| Compound | Space group | System | Method | Result | experiment |
|---|---|---|---|---|---|
| RuCd<sub>2</sub>H<sub>6</sub> | R-3, rhombohedral | - | G0W0@r2SCAN (with r2SCAN's spin-orbit coupling added) | smallest direct bandgap in single-shot GW (G₀W₀) with spin–orbit effects 3.98 eV; calculated G₀W₀+SOC gap difference E<sub>g</sub>(direct) − E<sub>g</sub>(fundamental) 0.20 eV | - |
| SrIn3 | P63/mmc | - | r2SCAN | fraction of incident solar radiation absorbed by a flat surface 29 %; negative of the ratio of the real to the imaginary part of the permittivity at 300 nm 0.95; optical reflectance for 300 nm light 60 %; visible light transmission (VLT) at 10 nm film thickness 25 % | - |
| Cu2Zr2Te5 | P-3m1 | - | r2SCAN | volume per atom 28.5 A^3/atom | - |
| Ca<sub>2</sub>ScNbO<sub>6</sub> | R3, rhombohedral | - | r2SCAN | ρ 4.18 g/cc; ΔE vs. competing phases 19 meV/atom; E<sub>coh</sub> per atom 6.57 eV per atom | - |
| YZn3N3 | P63/mmc | - | HSE06 | net magnetic moment μ 0.00 μB/atom | - |
| NaBiZn<sub>2</sub>Te<sub>4</sub> | P-3m1, trigonal | - | r2SCAN+rVV10 | ρ 5.93 g/cc; ΔE vs. competing phases 63 meV/atom; E<sub>coh</sub> per atom 2.66 eV per atom | - |
| Rb<sub>2</sub>GeI<sub>2</sub>Br<sub>2</sub> | I4/mmm, tetragonal | - | r2SCAN+rVV10 | net magnetic moment μ 0.00 μB/atom | - |
| YSeCl | P2<sub>1</sub>/m, monoclinic | - | r2SCAN+D4 | formation energy from the elements -2.33 eV per atom | - |
| yttrium bromide | P6<sub>3</sub>/mcm, hexagonal | - | r2SCAN+rVV10 | ρ 3.88 g/cc; ΔE vs. competing phases 71 meV/atom; E<sub>coh</sub> per atom 4.26 eV per atom | YBr3 (FeCl3 type, R-3): density = 3.95 g/cm³; YBr3 (R-3): cohesive energy = 4.12 eV per atom (heats of formation) |
| Rb<sub>2</sub>CaSnF<sub>6</sub> | R-3, rhombohedral | - | r2SCAN | ρ 3.93 g/cc; ΔE vs. competing phases 83 meV/atom; E<sub>coh</sub> per atom 4.34 eV per atom | - |
| SrCu<sub>2</sub>Si<sub>2</sub> | I4/mmm, tetragonal | compare: mixture | PBEsol against the same mixture | energy above the competing phase assemblage at the GGA-PBEsol level -9 meV/atom | - |
| YScS<sub>3</sub> | Pnma, orthorhombic | - | r2SCAN | ρ 3.59 g/cc; ΔE vs. competing phases 11 meV/atom; E<sub>coh</sub> per atom 5.70 eV per atom | YScS3 (orthorhombic, Pna21): density = 3.63 g/cm³ (single crystal, X-ray density) |
| GaHf<sub>2</sub>GeTe<sub>2</sub> | P-4m2, tetragonal | - | r2SCAN+rVV10 | formation energy from the elements -0.74 eV per atom | - |
| buetschliite (K<sub>2</sub>Ca(CO<sub>3</sub>)<sub>2</sub>) | - | temperature: 300 | Boltzmann equation in PET-MAD (on a structure that the potential relaxed and DFT didn't) | directionally averaged lattice contribution to the thermal conductivity at 300 K (MLFF + BTE) 1.40 W/(m K); highest principal lattice thermal conductivity at 300 K from the Peierls–Boltzmann equation with a machine-learned force field 1.60 W/(m K); lattice contribution to the thermal conductivity at 300 K, minimized over direction (Boltzmann equation, ML interatomic potential) 1.10 W/(m K); κ<sub>L</sub> anisotropy (max/min) at 300 K from the phonon BTE with an ML potential 1.47; average lattice thermal conductivity without isotope scattering at 300 K from the Boltzmann transport equation with a machine-learned interatomic potential 1.40 W/(m K); average fractional linewidth Γ/ω at T = 300 K from the phonon BTE with an ML potential 7.7 % | - |
| fergusonite lutetium tantalate | C2/c, monoclinic | - | r2SCAN | net magnetic moment μ 0.00 μB/atom | - |
| Cs2KCoF6 | Fm-3m | - | r2SCAN+U | calculated bandgap energy 2.45 eV | - |